Computed values

At the HISS level, Sc₄Rh₈TlInAl₂ (space group I4/mmm) (remark: doubtful: it includes the strain energy of another functional's geometry) shows an energy of mixing from Sc2Rh4InAl and Sc2Rh4TlAl in the P4/mmm structure of 0.097 meV/atom.